Calculated properties

AgGaP2S6 in C2; optB86b-vdW; atomic volume 20.6 Å^3/atom
Si: silicon with 2 Pt and 2 H added, structure 5ea0c3; our DFT code (PBEsol); relative energy (starting structure = 0) 0.23 eV
LaPd2GeP in P4/mmm; r2SCAN; atomic volume 18.5 Å^3/atom
ZnTe with 35% CdTe, doped with 10^17.8 cm⁻³ As, grown at 800 °C with anion share 0.6; VASP (PBEsol with hybrid band edges); base-10 logarithm of the hole concentration per cm³ 17.64; acceptor level measured from the valence-band edge 0.0577 eV; base-10 logarithm of the compensating charge per cubic centimeter 14.92; dopant supersaturation -0.215 eV
MoTeO6 in R-3, gap: HSE06, wavelength: 589, thickness: 500; an independent-particle absorption spectrum (r²SCAN+U, shifted to HSE06's gap); theoretical offset of the absorption edge above Eg 0.51 eV; real part of the complex refractive index at 589 nm 2.61; Δn at 589 nm 0.054
SrCu4As2 in R-3m; r2SCAN; magnetization M 0.00 μ_B/atom
K4FeCrO8 in P2_1/m; r2SCAN; maximum atomic magnetic moment μ_max 1.28 Bohr magnetons; Js 0.00 T; energy by which FM order is favored over the best competing order -1 meV per magnetic atom
PbOF in P-4m2; r2SCAN; ρ 8.94 g/cm3; signed distance to the hull of all other phases (positive above) 158 meV atom⁻¹; cohesive energy 3.78 eV atom⁻¹
Nb2Sn5 in P-1; r²SCAN+rVV10; heat of formation -0.09 eV atom⁻¹
L12 Pt3Ga in Pm-3m, (211)-oriented surface; r2SCAN; work function 4.99 eV
V2BC in Cmcm, (010)-oriented surface; r²SCAN+rVV10; work function 4.52 eV
F–Si(CH2)–O–Si–H dimer under a strain of +2%; PBE; combined strain and steric hindrance energy 0.91 eV per dimer
EuAlF5 in C2/m; r2SCAN; atomic volume 12.1 Å^3/atom
CuReO4 in I-4; r²SCAN+rVV10; magnetization M 0.00 μ_B/atom
LaPd2Ge in Pnma; r²SCAN+rVV10; magnetization M 0.00 μ_B/atom
distorted perovskite SrHfS3; HSE06; theoretical electronic band gap 2.31 eV